Calculated properties

CrFe₄B₂Si [#140], 2.5 GPa | PBEsol | calculated band gap: 0.00 eV
GeSi4C5 [I-4m2], +0.8% biaxial strain in the (001) plane | PBE+D3(BJ) | calculated band gap: 1.45 eV
Cs₂Cu₂TiSe₄ [#132], biaxial ε∥ = -3%, (001) plane | HSE06 | calculated band gap: 2.03 eV
rock-salt lithium hydride, biaxial ε∥ = +1%, (001) plane | PBE | calculated band gap: 2.87 eV
ZnCdTe2 [P-4m2] | GLLB-SC | calculated band gap: 1.48 eV
ordered K₀.₅Li₀.₅S [#194] | HSE06@PBE | calculated band gap: 2.71 eV
Ba2CuCl4I2 [I4/mmm] | SCAN (remark: doubtful: the gap is so narrow that the bands may be crossed or inverted) | calculated band gap: 0.14 eV
bismuth sulfide, 2D form | HSE06@PBE | calculated band gap: 1.69 eV
GaSiTaO6 [P42nm], at 7.5 GPa | HSE06@PBE | calculated band gap: 4.41 eV
Pb₃Sn₂O₇ [#63] | PBEsol | calculated band gap: 2.03 eV
ordered Sn₀.₅Si₀.₁₂₅Ge₀.₃₇₅ [#8], biaxial ε∥ = -3%, (001) plane | PW91 | calculated band gap: 0.00 eV
W₃Se₅S, 2D form, isotropic in-plane strain of +2% | rSCAN | calculated band gap: 1.59 eV